Simulation summary

r2SCAN+rVV10 run on polar Pca2_1 Hf0.5Zr0.5O2(001) slab between two RuAl(110) electrodes held at the same potential, 8 cation planes thick, ordered alloy, CsCl-type RuAl strained to fit the film, abrupt single-domain model, polarization counted from cubic fluorite, with 1/2 O removed for each outermost cation at its top interface, polarized away from the top interface, at the interface that the polarization points toward (remark: not checked against measurements; the film reconstructed here) finished: areal density of contacts from the film's Zr to the electrode's Ru = 7.6 per nm², shortest length of contacts from the film's Zr to the electrode's Ru = 2.50 Å, mean length of contacts from the film's Zr to the electrode's Ru = 3.06 Å, areal density of contacts from the film's Hf to the electrode's Ru = 6.3 per nm², shortest length of contacts from the film's Hf to the electrode's Ru = 2.59 Å, mean length of contacts from the film's Hf to the electrode's Ru = 2.97 Å